Calculated properties

monoclinic C$_{8}$H$_{6}$Cl$_{2}$HgN$_{4}$ [P2/c] by r²SCAN+rVV10 → bulk modulus B 20 GPa
monoclinic AuCLa$_{3}$ [C2/m] by r2SCAN meta-GGA → bulk modulus B 49 GPa